Computed values

CuMnAu2O6 (C2/c) was studied in r2SCAN+U, where its hole effective mass along the b axis equals 4.5 m0, its hole eff. mass (13° from [101]) equals 4.5 m0 and its hole eff. mass (24° from [101̄]) equals 7.5 m0. Within r2SCAN, cubic La-Rh-Sn compound LaRh₄Sn (F4̄3m) is found to have a calculated band gap in the presence of spin-orbit coupling of 0.00 eV. monoclinic potassium cerium yttrium oxide K₂CeYO₄ (P2/m) was studied in r2SCAN+U, where its formation energy relative to the convex hull equals 12 meV per atom and its density equals 4.53 g/cm^3. RbKS (Pnma) was studied in r2SCAN+rVV10 shifted to the HSE06 gap, where its refractive index extrapolated to infinite wavelength equals 1.84, its optical permittivity ε_opt equals 3.39, its refractive index n (λ = 589 nm) equals 1.91, its double refraction at long wavelengths equals 0.018, its refractive-index anisotropy at 589 nm equals 0.022 and its Abbe's number equals 16. triclinic C₂₄H₄₀N₂O₄ (P1̄) was studied in r2SCAN+rVV10, where its energy separation between the two highest valence bands equals 0.01 eV. Within r2SCAN, Pb2Cd3(SeO3)4I2 (P2/c) is found to have a me*[010] of 0.39 m0, an electron effective mass me* at 3° from c of 0.56 m0 and an electron effective mass m* along a direction tilted 3° from the reciprocal axis a* of 0.83 m0. Within HSE06, orthorhombic Ba₄FeGa₂S₆F₄ (Pnma) is found to have a calculated minimum vertical gap between the valence and conduction bands of 3.35 eV. Within r2SCAN, hexagonal lithium barium phosphate (LiBaPO₄) (P6₃) is found to have a mean atomic volume of 14.1 Å^3/atom. cubic strontium titanium tantalum oxide Sr₄Ti₃TaO₁₂ (Im3̄m) was studied in r2SCAN+U, where its distance between the nearest tantalum and oxygen atoms equals 1.97 Å, its distance between the nearest titanium and oxygen atoms equals 1.97 Å and its distance between the nearest strontium and oxygen atoms equals 2.79 Å. Within r2SCAN+rVV10, triclinic AgBSe₂ (P1̄) is found to have a mean atomic volume of 24.9 Å^3/atom. orthorhombic lanthanum manganite was studied in r2SCAN+U, where its mean Bader basin volume V_Bader of La equals 17.5 Å3, its mean Bader basin volume V_Bader of Mn equals 7.5 Å3 and its mean Bader basin volume V_Bader of O equals 11.9 Å3. rhombohedral rubidium strontium copper chloride RbSr₃Cu₄Cl₁₂ (R32) was studied in r2SCAN+U+rVV10, where its intraband plasma frequency equals 0.26 eV, its r.m.s. Fermi speed equals 0.30 ×10⁵ m/s, its ρλ equals 250 ×10⁻¹⁶ Ω m², its smallest principal plasma frequency equals 0.16 eV, its max. plasma freq. equals 0.29 eV and its ρλ product along the best axis equals 200 ×10⁻¹⁶ Ω m². tetragonal iridium copper germanide IrCuGe₄ (I4/mcm) was studied in r2SCAN, where its intraband plasma frequency equals 2.63 eV, its r.m.s. Fermi speed equals 5.37 ×10⁵ m/s, its ρλ equals 41.4 ×10⁻¹⁶ Ω m², its smallest principal plasma frequency equals 1.70 eV, its max. plasma freq. equals 3.88 eV and its ρλ product along the best axis equals 20.7 ×10⁻¹⁶ Ω m². Within r2SCAN, RbPaTiO5 (C2/c) is found to have a titanium electric field gradient (Vzz) of -1.61 ×10²¹ V/m², an asymmetry parameter of the electric field gradient at Ti of 0.51, an absolute value of the nuclear quadrupole coupling constant of titanium of 9.61 MHz and a max. NQR freq. (Ti) of 2.00 MHz. The 121Sb Mössbauer parameters of orthorhombic Cr₂ZrSbO₈ (Cmmm) was studied in r2SCAN, where its Sb IS vs. InSb equals 8.30 mm/s, its nuclear quadrupole coupling constant of antimony equals 0.47 mm/s, its antimony electric field gradient (Vzz) equals 1.06 ×10²¹ V/m² and its asymmetry parameter of the electric field gradient at Sb equals 0.97. Within r2SCAN, tetragonal scandium titanium zinc carbide Sc₂TiZnC (P4/mmm) is found to have a density of electronic states at εF of 0.43 per eV per atom.